When Mn substituting for Ti (3-fold site) in Ti4AlN3 (P63/mmc) (12.5% Mn) is calculated with r2SCAN (remark: doubtful: the cell isn't fully relaxed), the net spin moment of the cell is 2.98 μB and the largest spin moment on one atom is 3.085 μB. When the Mn$_\text{Fe}$ defect in tetragonal FeAl$_{3}$Si$_{2}$ (I4cm) (1 in 4) is calculated with SevenNet-0 (machine-learned potential), the substitution energy is 0.4 eV. When hexagonal La$_{3}$FeAl$_{3}$Si$_{2}$ (P$\bar{6}$2m) is calculated with PBEsol, the volume is 21 Å³/atom. We ran r2SCAN+D3(BJ) on Ga2TeSe (C2/m) and found that its energy of formation is -0.5 eV/atom.